Task: estimate the DFT-PBEsol result for As3BiSb5Se3 [#8].
Answer: mean Bi–neighbor distance (6 nearest neighbors) 2.973 Å and mean Sb–neighbor distance (6 nearest neighbors) 2.924 Å

Q: What does r²SCAN+D3(BJ) give for BiS2SeY [#10]?
A: The mean Bi–neighbor distance (6 nearest neighbors) is 2.884 Å and the mean Y–neighbor distance (6 nearest neighbors) is 2.829 Å.

Task: estimate the r²SCAN+D3(BJ) result for BiCl2ScSe2 [#8].
Answer: mean Bi–neighbor distance (6 nearest neighbors) 2.894 Å and mean Sc–neighbor distance (6 nearest neighbors) 2.637 Å

Q: What does r²SCAN+D3(BJ) give for BiSbTe3 [#8]?
A: The mean Bi–neighbor distance (6 nearest neighbors) is 3.149 Å and the mean Sb–neighbor distance (6 nearest neighbors) is 3.108 Å.

Q: What does DFT-r2SCAN give for Au6BiIn3Sb2 [#1]?
A: The mean Bi–neighbor distance (6 nearest neighbors) is 2.953 Å.

Q: What does r²SCAN+D3(BJ) give for Bi3S4Se2Y [#6]?
A: The mean Bi–neighbor distance (6 nearest neighbors) is 2.899 Å and the mean Y–neighbor distance (6 nearest neighbors) is 2.817 Å.

Q: What does DFT-HSE06 give for BiLuO4 [#15]?
A: The mean Bi–neighbor distance (6 nearest neighbors) is 2.149 Å.

Q: What does r²SCAN+D3(BJ) give for In5BiS2Se2Te5 [Cm]?
A: The mean Bi–neighbor distance (6 nearest neighbors) is 2.951 Å and the mean In–neighbor distance (6 nearest neighbors) is 2.964 Å.